## Ni3Si in Pm-3m, Na on Ni's site
r²SCAN results
remark: not checked against measurements
dissolution energy of Na with elemental bulk Na and Ni as reference states: 3.09 eV

## monoclinic zirconium(IV) oxide in P21/c, No. 14, carbon–gallium complex (CO–GaZr), charge +2, spin 1/2, on the O site with 3 Zr at a mean 2.09 Å, about C1 symmetry, nucleus: Zr with 7 O at 2.05 to 2.30 Å, 3.47 Å from the atom with the most spin
HSE06 results
remark: the isotropic part is numerically unsure by about 3 MHz; the isotropic part lacks core polarization
A(⁹¹Zr) principal value (smallest in magnitude): -11.1 MHz
⁹¹Zr principal hyperfine coupling constant of intermediate magnitude: -12.1 MHz
largest-magnitude principal value of the ⁹¹Zr hyperfine tensor: -16.1 MHz

## free-OH-terminated a-SiO2, reconstructed, then dosed with HF at 5.5 nm⁻², recoil ejection of OSiF2(OH) from the surface, 14.4 eV center-of-mass recoil of OSiF2(OH) along the outward normal, with its O atom 2.54 Å below the highest atom and 1 O-Si bond to the substrate, cell area 1.45 nm², T = 0 K, one trajectory
r2SCAN molecular dynamics results
remark: a learned potential made the glass
normal kinetic energy of OSiF2(OH) at 10.3 fs: 12.23 eV
normal kinetic energy of OSiF2(OH) at 20.8 fs: 9.51 eV
normal kinetic energy of OSiF2(OH) at 34.3 fs: 6.46 eV
normal kinetic energy of OSiF2(OH) at 49.3 fs: 3.76 eV
normal kinetic energy of OSiF2(OH) at 71.8 fs: 1.70 eV
normal kinetic energy of OSiF2(OH) at 101.8 fs: 1.34 eV

## P substituted at the Ru position in non-crystalline Ru70Ta30, mean of the per-site values
PBEsol on r2SCAN geometries results
remark: not checked against measurements; a learned potential made the glass; sites were chosen for an easy hop of the host's atom
defect-pair binding energy with a neighbouring V_Ru (positive: attractive, negative: repulsive): 0.22 eV
barrier to jump into a neighbouring Ru vacancy: 0.36 eV

## Ru in P63/mmc, Cu-H pair (Cu on Ru's site and interstitial H), 96-site supercell, 1.89 Å apart, sharing 4 host neighbours, H beside 5 Ru
RPBE on rescaled r2SCAN geometries results
remark: not checked against measurements
binding energy (positive for attraction): 0.050 eV

## NiCl2* + H* → NiCl* + HCl* on NiSi2(111) (Si termination, precovered with 7.8 H per nm²), slab cell with a surface area of 1.15 nm²
harmonic transition-state theory on RPBE//rev-vdW-DF2 results
remark: the layer rearranges into a higher form than its reference, and a lower one may exist; it may split as it lands
log₁₀(k_1/s⁻¹), forward step, per site with θ = 1 for each adsorbed reactant, T = 200 °C: 2.7
log₁₀(k_1/s⁻¹), forward step, per site with θ = 1 for each adsorbed reactant, T = 300 °C: 4.5
log₁₀(k_1/s⁻¹), forward step, per site with θ = 1 for each adsorbed reactant, T = 400 °C: 5.8

## rutile GeO2 in P42/mnm, Fe on Ge's site, charge 0, spin 1, about D2h symmetry, nucleus: O with 3 Ge at 1.87 to 1.91 Å, 3.35 Å from the atom with the most spin, mean of 4 alike
HSE06 results
a_iso(¹⁷O): 0.02 MHz
axial component of the ¹⁷O hyperfine tensor, (A∥ − A_iso)/2: -0.27 MHz
C_Q(¹⁷O): 8.07 MHz
quadrupole asymmetry parameter: 0.08
atomic spin population (Voronoi partitioning): 0.000 electrons

## Cl on O's site in amorphous In-Zn oxide (In:Zn = 1:3), at an O site originally bonded to Zn at 1.92 Å, Zn at 2.15 Å, In at 2.17 Å, In at 2.43 Å
HSE06 (relaxed in HSE06) results
remark: a learned potential made the glass; not checked against measurements; one site in one model; includes a lasting rearrangement of the glass
V_O filling energy per ½Cl2 (charge 0 vacant, +1 occupied, ε_F at the CBM, negative if energy is released): -1.84 eV
V_O filling energy per ½Cl2 (charge +2 vacant, +1 occupied, ε_F at the CBM, negative if energy is released): -1.75 eV

## a-Al3O3N, reaction Al-O + H2 → Al-H + H-O of one molecule with one Al-O bond, mean from a sample of 2 typical bonds
rev-vdW-DF2 on r2SCAN+rVV10 geometries results
remark: barely checked against measurements; a learned potential made the glass; probably about 0.2 eV too low, to judge by coupled cluster on molecules; the search is unsure in glasses with a metal; the molecule may have easier ways to react; at some sites the attacked bond doesn't fully break
transition-state energy relative to the gas-phase molecule and pristine glass: 2.52 eV

## a-In–Ga–Zn–O with cation ratio In:Ga:Zn = 4:1:1, In atom (bonded to 6 O; 3.08 Å from the defect) at interstitial H (charge -1; as a hydroxyl; nearest metals In at 2.6 Å, In at 2.7 Å, In at 2.7 Å, In at 3.0 Å and In at 3.1 Å)
LAK on r2SCAN geometries results
remark: such values missed their lab check, which had only other elements; a learned potential made the glass; it may ionize in a larger cell; metals trap two of the electrons, and in HSE06 such forms are almost never as stable as charge +1
¹¹⁵In NQCC (C_Q): 86 MHz

## layered hexagonal (held flat) AlN with Sr on 8.33% of the cation sites and Sn on 8.33% of the cation sites, stress-free, one quasi-random Al40Sr4Sn4N48 cell
HSE06 on r2SCAN+rVV10 geometries results
remark: this method missed its lab check
calculated energy gap (counting any defect levels): 2.9 eV

## first intermediate along the pathway for aqueous Al–As cleavage by H3PO4 in AlAs modeled as the AlCl2(H2O)-AsH2 cluster, 3 further explicit waters, etchant at 1 mol/L, a path on which the metal first binds the new group; at this point: with the bond whole and no new group other than water on the metal
ωB97M-V/SMD//B3LYP-D4 results
Wiberg bond index of the Al–As bond to the leaving group: 0.44
IAO partial charge of the central Al: 1.10 e
net atomic charge of the leaving As from IAO population analysis: 0.28 e